{"compound": "layered hexagonal Al0.67Sc0.33N co-doped with 4.17 cat% Zn and 4.17 cat% Ti, held flat", "system": "σ = 0, single SQS configuration, Al28Sc16Ti2Zn2N48", "method": "DFT (LDA)", "remark": "not checked against measurements", "energy difference from the wurtzite phase, E − E_wurtzite [meV per formula unit]": 10.5}
{"compound": "zinc blende GaN with Be on 18.8% of the cation sites and compensating vacancies on 6.25% of the N sites", "system": "stress-free, one quasi-random Ga39Be9N45 cell", "method": "HSE06 on r2SCAN+rVV10 geometries", "remark": "not checked against measurements", "energy difference from the wurtzite phase, E − E_wurtzite [meV per formula unit]": 54.1}